First-principles data

ZnLiCsSe2 (I-4m2) was studied in r2SCAN meta-GGA, where its hole mass (harmonic mean over directions) equals 0.638 m_e.
Within MS-B86bl, V4Ni (C2/m) (+3% biaxial strain in the (001) plane, other dimensions held) is found to have a density of states within about 0.2 eV of the Fermi level of 1.065 states/eV per atom.
Within MACE-MPA-0 (machine-learned potential), GeS2 (I-42d) (+1.2% biaxial strain in the (110) plane) (remark: without LO-TO splitting) is found to have a highest zone-center phonon frequency of 349 cm-1.
GeSi4 (R-3m) was studied in HSE06 hybrid DFT, where its calculated band gap equals 1.1 eV. Experiment gives Si0.8Ge0.2 (alloy, amorphous) an optical gap of 1.62 eV (film, hydrogenated (a-Si1-xGex:H), glow discharge).